{"compound": "cubic CoRuAlGe", "space_group": "F-43m, cubic", "method": "r2SCAN meta-GGA", "remark": "metallic, and in good metals electrons carry most of the heat", "Pugh's ratio B/G": 2.71, "v_l [km s⁻¹]": 5.94, "transverse wave speed c_T [km s⁻¹]": 2.95, "v_m [km s⁻¹]": 3.31, "Debye temperature [K]": 425, "minimal lattice thermal conductivity (k_min) [W/mK]": 1.2}
{"compound": "Y2NiPdC", "space_group": "P4/mmm", "method": "r2SCAN meta-GGA", "remark": "metallic, and in good metals electrons carry most of the heat", "Pugh's ratio B/G": 2.16, "v_l [km s⁻¹]": 5.38, "transverse wave speed c_T [km s⁻¹]": 2.88, "v_m [km s⁻¹]": 3.22, "Debye temperature [K]": 367, "minimal lattice thermal conductivity (k_min) [W/mK]": 0.91}